- SiC in F-43m, interstitial O at the core of the pure-edge Lomer dislocation with Si core atoms, Burgers vector 1/2⟨110⟩, line along ⟨110⟩, glide plane (001), core structure: 5/7 ring, one defect per 12.3 Å of line: r²SCAN (remark: the crystal between the cell's cores is strongly sheared) nearest-neighbor distance of O in bulk, q = 0 1.40 Å, net charge on the oxygen atom from Löwdin population analysis, for the bulk defect with total charge 0 -0.58 e, relaxation volume in the bulk, charge state 0 10.3 Å^3
- gallium nitride GaN in P63mc, substitutional O on the N site at a pure-edge threading dislocation (b = a), Burgers vector 1/3⟨11-20⟩, line along [0001], glide plane (1-100), core structure: 8 ring, one defect per 10.4 Å of line: r²SCAN nearest-neighbor distance of O in bulk, q = +1 2.03 Å, net charge on the oxygen atom from Löwdin population analysis, for the bulk defect with total charge +1 -0.66 e